Calculated properties

crystal  system  theory  remark  quadrupolar coupling constant CQ of ⁵⁹Co [MHz]  η_EFG
silicon-I  Ga–Co defect pair (Ga(Si)–Co(i)), charge 0, spin 1, about C3v symmetry, nucleus: Co with 1 Ga at 2.43 Å and 9 Si at 2.45 to 2.76 Å, part of the defect and with the most spin  DFT-HSE06  not checked against measurements  7.54  0.00